the reaction AlH(N(CH3)3)* → Al(N(CH3)3)* + H* on Mo(110) by optB88-vdW//rev-vdW-DF2 (remark: this method puts whole depositions too far uphill) -> ΔE_rxn (species adsorbed separately) -0.18 eV
hydroxylated m-ZrO2(-111) with 4.5 bridging OH/nm², reaction [C6H5N]H* + HfCl4 → [C6H5N]HfCl3* + HCl at a full inhibitor layer of aniline (bound by aniline + OH* → C6H6N* + H2O; 2.3 per nm²), less one molecule per cell,, 1.33 nm² supercell by r2SCAN+rVV10 (remark: not checked against measurements) -> energy of the separated products relative to the separated reactants -1.35 eV
amorphous SiO2 with 4.1 OH per 100 Å² of surface, reaction O-H* + RuO4 → O-RuO3(OH)* at a full inhibitor layer of butanoic acid (bound by nPrCOOH + OH* → C4H7O2* + H2O; 3.4 per nm²), 1.45 nm² supercell by optB88-vdW//r2SCAN+rVV10 (remark: not checked against measurements; one patch of a glass that a learned potential made; the slab has a lower form) -> reaction energy before product desorption, relative to the separated reactants 1.21 eV
surface decomposition of SiBr2* to SiBr* + Br* on the Si termination of tetragonal-phase WSi2(112) by r2SCAN+rVV10//rev-vdW-DF2 (remark: not checked against measurements) -> ΔE_rxn (species adsorbed separately) -0.34 eV
the reaction cyclo[CH2CH2CH2CHCHCH]* → chd* + H* on Al-terminated RuAl(100), chd: 1,3-cyclohexadiene by optB88-vdW//rev-vdW-DF2 (remark: not checked against measurements) -> ΔE_rxn (species adsorbed separately) 0.03 eV
bond scission of adsorbed CH3N(C)CHCN(CH2)CH3 that gives CH3N(C)CHCN(CH)CH3* and H* on cobalt (0001) by RPBE//rev-vdW-DF2 (remark: not checked against measurements) -> ΔE_rxn (species adsorbed separately) -0.26 eV
scission of CH3C(CH3)O* into CH3CCH3* and O* on γ-TiAl(110) terminated by Al by r2SCAN+rVV10//rev-vdW-DF2 (remark: not checked against measurements; the slab's lower magnetic state isn't used) -> ΔE_rxn (species adsorbed separately) -0.82 eV
CCHCHCCHC(a) → CCHCHC(a) + CHC(a) on oxygen-precovered ruthenium (0001) at 9.8 O nm⁻², surface cell area 1.02 nm² by RPBE//rev-vdW-DF2 (remark: not checked against measurements) -> ΔE_rxn (species adsorbed separately) 0.33 eV